Simulation summary

According to PET-OMat-S (machine-learned potential), rhombohedral KSbTe2 (R-3m) (remark: without LO-TO splitting) has a highest-frequency Γ mode without LO–TO splitting of 148 1/cm.
At the WC level, BeZnSe2 (P3m1) (-1.5% uniaxial strain along [0001]) shows a strain-induced change in total energy of 2.118 meV per atom and a uniaxial stress (+ tensile, − compressive) of -2.114 GPa.